Compound	System	Method	Remark	top harmonic frequency among the H vibrations [cm^-1]	Bader atomic charge of H [e]
an O vacancy holding one H in amorphous In-Ga-Zn oxide (In:Ga:Zn = 1:1:2)	charge -1, with H bonded to Zn at 1.62 Å, Zn at 1.66 Å, In at 2.37 Å, and 2.86 Å from the nearest O	r2SCAN meta-GGA	a learned potential made the glass; this method's wavenumbers just missed their lab check	1608	-0.44
V_O filled by one H in amorphous In-Zn-O, In:Zn = 1:3	Zn–H–Zn bridge in charge state +1, bonds of 1.64 and 1.75 Å, min. H···O separation 2.64 Å	r2SCAN meta-GGA	a learned potential made the glass; this method's wavenumbers just missed their lab check	1477	-0.41
interstitial H in amorphous InGaZnO4 (cooling rate of 270 × 10¹² K/s)	charge -1, H coordinated by Zn at 1.64 Å and In at 2.06 Å, nearest-neighbour O of H at 2.58 Å	r2SCAN meta-GGA	a learned potential made the glass; this method's wavenumbers just missed their lab check	1523	-0.48
a-In-Ga-Zn-O (In:Ga:Zn = 4:1:1) containing an H_i defect	charge -1, H coordinated by Zn at 1.77 Å and In at 1.81 Å, nearest-neighbour O of H at 2.45 Å	r2SCAN meta-GGA	a learned potential made the glass; this method's wavenumbers just missed their lab check	1767	-0.46